Calculated properties

[HSE06 on r2SCAN geometries] underdense amorphous InGaZnO₄ of density 4.75 g/cm³, Zn atom (bonded to 4 O; 3.50 Å from the defect) at interstitial H (charge -1; as a hydroxyl; nearest metals Zn at 2.6 Å, Zn at 2.6 Å, In at 2.7 Å, Ga at 2.8 Å and Ga at 3.1 Å) (remark: such values missed their lab check; a learned potential made the glass; metals trap two of the electrons, and in HSE06 such forms are almost never as stable as charge +1): ⁶⁷Zn quadrupole coupling constant (C_Q) = 25.7 MHz